tetragonal ditungsten nitride in I41/amd, No. 141, Ni_i
functional: RPBE on r2SCAN geometries
remark: not checked against measurements; the host's order may not be its lowest; a lower, disordered structure isn't counted
solution energy (against bulk Ni): 2.89 eV

an extra Al atom in amorphous Hf2Si2O5N2, charge +1, Fermi level at mid-gap, mean over cells' lowest sites
functional: HSE06 on r2SCAN geometries
remark: not checked against measurements; a learned potential made the glass; charge or spin leaves the guest in some cells
solution energy (against a free Al atom): -4.66 eV

NiSi2 in Fm-3m, interstitial F, most stable site, F next to 8 Si and 6 Ni, F taken from F2 gas
functional: RPBE on rescaled r2SCAN geometries
remark: not checked against measurements
solution energy (without zero-point energy): -0.04 eV
solution energy (with zero-point energy from r2SCAN): -0.03 eV

hexagonal vanadium aluminum carbide in P63/mmc, No. 194, Ge_i
functional: PBEsol on r2SCAN geometries
remark: not checked against measurements
solution energy (against bulk Ge): 3.37 eV